First-principles data

InGaZnO<sub>4</sub> (amorphous, low density, 4.75 g/cm³), O atom (bonded to 3 In and 1 Zn; 3.64 Å from the defect) at interstitial H (charge -1; as a hydroxyl; nearest metals Zn at 2.3 Å, In at 2.6 Å, In at 2.7 Å, In at 2.8 Å and Ga at 2.9 Å) by r2SCAN meta-GGA (remark: not checked against measurements; a learned potential made the glass; metals trap two of the electrons, and in HSE06 such forms are almost never as stable as charge +1; includes a lasting rearrangement of the glass; without the cell's charged background, about 0.2 eV higher per unit of positive charge; with the core hole its sign may differ) → O 1s BE shift (initial state only) vs. mean O BE of the defect-free film 0.47 eV, initial-state contribution to the O 1s binding energy shift, referenced to the same atom with no defect present -0.10 eV